First-principles data

1. +2%-strained Si(111) with a mixed 2:1 H/I termination: PBEsol grafting energy -0.262 eV per site
2. F-terminated diamond (111) under +2% strain: PBEsol grafting energy 1.22 eV per site
3. Si(111) surface with 2/3 ML H and 1/3 ML SH at a strain of −1.9%: VASP (PBE) grafting energy -0.125 eV per site, ionization potential (IP) 4.67 eV, EA 4.30 eV
4. (111)-oriented germanium with a mixed monolayer (⅓ P, ⅔ CF3) under an applied strain of +0.5%: PBEsol grafting energy 0.705 eV per site
5. CN adsorbed on the C-terminated 3C-SiC(111) surface at a strain of +2.5%: VASP (PBE) grafting energy 0.910 eV per site, ionization potential (IP) 11.0 eV, EA 9.77 eV